| Compound | Symmetry | System | Theory | Remark | ΔE_f [eV] |
|---|---|---|---|---|---|
| GaAlB2P4 | Pm, No. 6 | Al_Ga^{0} defect, supercell size: 64 atoms, reference: pure elements | PBEsol | doubtful: the cell isn't fully relaxed | -0.18 |